tetragonal ordered CuGa0.5Al0.5Se2 [I-4]; HSE06; calculated E_g^dir 1.83 eV
Pb7Te2Cl10 [Pm]; PBE; calculated E_g^dir 1.77 eV